1. BaSi4O9 (C2): HSE06 crystallographic density D_x 4.116 g cm⁻³, avg. NN distance r_NN 1.707 Å, a-axis length 7.086 Å, cell length b 11.30 Å, unit-cell parameter c 4.324 Å, conventional unit-cell parameter β 113.5 °
2. Mn3B4 (Immm), -0.8% biaxial strain in the (100) plane: r²SCAN magnetic moment per atom 0.94 μB/atom